Simulation summary

1. exchange reaction GaH2F(g) + BH3(g) → GaH3(g) + BH2F(g): CCSD(T)//ωB97X-D3(BJ) (remark: not checked against measurements) ΔH_rxn at 298 K -46.9 kJ mol⁻¹
2. β-Si3N4(0001) facet functionalized with F at 6.0/nm² and NH at 6.0/nm², ligand transfer F* + SiHCl(CH3)2 → Cl* + SiHF(CH3)2, which hands Cl to a top Si atom (originally bonded to 3 N and 1 F), in-plane supercell area: 1.50 nm2: transition-state theory on RPBE//r2SCAN+rVV10 (remark: r2SCAN+rVV10 missed its lab check on barriers) log10 of the rate in s⁻¹ at which a free site reacts over the barrier with the gas at 1 Torr, 150 °C -35.7, log10 of the rate in s⁻¹ at which a free site reacts over the barrier with the gas at 1 Torr, 250 °C -28.8, log10 of the rate in s⁻¹ at which a free site reacts over the barrier with the gas at 1 Torr, 350 °C -24.2
3. Zn2SnO4 (P4122) doped with 1.5×10^21 cm^-3 W on Zn sites (6.25% substitution), periodic supercell, dopant charge state q = 0, site next to 6 O, undoped r2SCAN cell parameters, site point group 2, SOC not included: TASK on r2SCAN geometries (remark: the same calculation in HSE06 missed its lab check) calculated carrier-induced bandgap shift at matched electron density (undoped host, uniform neutralising background) -0.055 eV, upward shift of the absorption onset energy (pristine host, same electron density, uniform neutralising background) 1.244 eV, Drude effective mass of the pure host with as many conduction electrons on a homogeneous positive background 0.481 m_0, unscreened plasma frequency of the undoped host with the same number of electrons in a jellium background 2.10 eV
4. a-GaZnO (Ga:Zn = 1:1), Zn atom (bonded to 5 O; 2.96 Å from the defect) at interstitial H (charge -1; as a hydroxyl; nearest metals Zn at 2.4 Å, Zn at 2.5 Å, Ga at 2.6 Å, Ga at 2.8 Å and Zn at 3.0 Å): HSE06 on r2SCAN geometries (remark: such values missed their lab check; a learned potential made the glass; metals trap two of the electrons; includes a lasting rearrangement of the glass; the sign means little, as η is near 1) ⁶⁷Zn C_Q -17.5 MHz